| Compound | Space group | Theory | Remark | Highest Γ-point phonon frequency [cm-1] |
|---|---|---|---|---|
| orthorhombic MgCdSn₂O₆ | Pmn2₁, No. 31 | MACE-MPA-0 (machine-learned potential) | without LO-TO splitting | 694 |